Simulation summary

[HSE06] HfTa3O6 in R-3: computed lowest direct bandgap = 2.21 eV